Calculated properties

Calculations on NbV3C4 (Pm-3m) with rev-vdW-DF2 yield a calculated electronic band gap of 0.00 eV.